Computed values

Crystal, Space group, System, Method, Result
monoclinic VTe2, "C2/m, no. 12", -, rVV10, a-axis length 14.59 Å; b-axis length 3.640 Å; c 9.298 Å; crystal density 6.590 g cm⁻³; average distance from each atom to its closest neighbor 2.667 Å; cell angle beta (conventional cell) 110.4 deg
hexagonal SnGe5, "P6_3mc, no. 186", "Al_Ge center (site 3 of 5), 1-in-40 replacement", r2SCAN, a-axis length 4.105 Å; c 20.43 Å; ⟨d⟩ from the doped site to its 4 NNs 2.482 Å; relative change in mean atomic volume -0.128 %
monoclinic CoNi3Al4, "C2/m, no. 12", "Pt_Co center, 1-in-4 replacement", PBEsol, a-axis length 5.722 Å; b-axis length 11.56 Å; c 2.861 Å; ⟨d⟩ from the doped site to its 8 NNs 2.558 Å; relative change in mean atomic volume 1.753 %
In4PAs3, P2221, -, r2SCAN, a-axis length 6.064 Å; b-axis length 12.09 Å; c 6.062 Å
delafossite AgInO2, R-3m, "Cr substituting for Ag, 7.69% Cr", r2SCAN, a-axis length 3.285 Å; c 18.93 Å; ⟨d⟩ from the doped site to its 2 NNs 1.988 Å; relative change in mean atomic volume -0.084 %
trigonal CdHgTe2, "P3m1, no. 156", "Au_Hg center (site 2 of 2), 1-in-8 replacement", r2SCAN, a-axis length 4.612 Å; c 15.17 Å; ⟨d⟩ from the doped site to its 4 NNs 2.731 Å; relative change in mean atomic volume -1.243 %
CaY2Ru, -, "(110) film, thickness: approx. 10 Å, indexing: ordered cell", PBEsol, a-axis length 4.811 Å; b-axis length 9.441 Å; average distance from each atom to its closest neighbor 2.977 Å; thickness t measured between outermost atomic centres 8.077 Å
rhombohedral Co4NiCu, "R3, no. 146", -, r2SCAN, a-axis length 4.287 Å; c 12.23 Å
La2CoCuC, P4/mmm, "Ag substituting for Cu, 1 in 6", r2SCAN, a-axis length 5.323 Å; c 3.605 Å; ⟨d⟩ from the doped site to its 8 NNs 3.259 Å; relative change in mean atomic volume 0.631 %
rhombohedral Ti2PS2, "R-3m, no. 166", -, r2SCAN+D3(BJ), a-axis length 3.436 Å; c 25.66 Å
monoclinic SrAl4O7, "C2/c, no. 15", "Mn_Al center (site 1 of 2), 1-in-8 replacement", HSE06, a-axis length 13.28 Å; b-axis length 9.138 Å; c 5.492 Å; ⟨d⟩ from the doped site to its 4 NNs 1.928 Å; relative change in mean atomic volume 0.459 %
cubic HfTiCr4, "F-43m, no. 216", -, r2SCAN, a-axis length 6.943 Å